First-principles data

We ran LDA on C2GeSi5 [Amm2, #38] (at p = 3 GPa) and found that its DOS near EF (about ±0.2 eV) is 0.150 states/eV per atom.
We ran SevenNet-l3i5 (machine-learned potential) on V2Ru2CoPt3 [Fmmm] and found that its isotropic shear modulus μ (Hill approximation) is 98.56 GPa, its Hill Young's modulus EH is 261.6 GPa, its frequency of the highest optical mode at Γ in the computed cell is 252.8 cm-1, its Poisson's ratio νH in the Hill approximation is 0.327, its longitudinal sound velocity vl (polycrystalline) is 5.206 km/s and its shear sound speed (polycrystalline) is 2.638 km/s.
We ran PBEsol+DMFT on Sc4HfTaCo6 [I4/mmm] and found that its max. long-lived d moment (PM state) is 0.404 Bohr magnetons, its largest instantaneous d-shell magnetic moment is 1.467 Bohr magnetons and its ratio of the quasiparticle effective mass to the band mass is 1.663.
When AuNiTi2 [P4mm, #99] (+1.2% (100) biaxial strain) is calculated with HSE06, the calculated energy band gap is 0.00 eV.